DFT results

InGaZnO$_4$ in the amorphous phase, O atom (neighbours Ga at 1.97 Å (which has 5 O), Zn at 2.11 Å (5 O), In at 2.16 Å (5 O), In at 2.33 Å (4 O); 3.54 Å from the defect) at an O vacancy (charge 0; the missing O was bonded to 2 In, 1 Ga and 1 Zn; nearest metals In at 1.9 Å, Zn at 2.0 Å, Ga at 2.0 Å, In at 2.1 Å and Zn at 3.3 Å) by r2SCAN with half a core hole (remark: such values missed their lab check; a learned potential made the glass) → chemical shift of the O K absorption edge onset vs. the same atom with the defect absent -0.19 eV, ΔE$_{centroid}$ (O K-edge XAS, relative to the same atom without the defect) -0.20 eV
In-Ga-Zn oxide (amorphous, 4:2:3 metal atomic ratio), O atom (neighbours Zn at 2.02 Å (which has 4 O), Zn at 2.05 Å (4 O), Zn at 2.11 Å (4 O), In at 2.13 Å (5 O); 2.62 Å from the defect) at an O vacancy (charge 0; the missing O was bonded to 2 In, 1 Ga and 1 Zn; nearest metals In at 1.7 Å, Zn at 1.9 Å, In at 2.5 Å, Ga at 2.6 Å and Zn at 3.5 Å) by LAK with a full core hole on r2SCAN geometries (remark: such values missed their lab check; a learned potential made the glass; it may ionize in a larger cell) → chemical shift of the O K absorption edge onset vs. the same atom with the defect absent -0.16 eV, ΔE$_{centroid}$ (O K-edge XAS, relative to the same atom without the defect) -0.20 eV